Within DFT-PBEsol, the (0001) surface of trigonal Te in P3221 (4.0 Å film) is found to have a work function of 4.2 eV. Experimentally, Te (P3121) has a work function of 4.8 eV (approximate value).
Within optB88-vdW, tetragonal N₂NbTi(001) surface in I4₁/amd (t_film = 10.7 Å) is found to have a work function of 3.4 eV.